When a substrate-free HfO2 film with a thickness of 12 cation layers, cut parallel to the (001) plane of the polar Pca21 crystal (polar axis c, with 1 × (F⁻ added on the positive face and O replaced by F on the negative face) per 26 Å² cell) is calculated with PBEsol on r²SCAN+rVV10 geometries (remark: not checked against measurements; rough, as the bare film leaves this phase), the formation energy per surface charge pair from the bare film and HF, with H2O as byproduct (negative values are favorable) is -1.795 eV.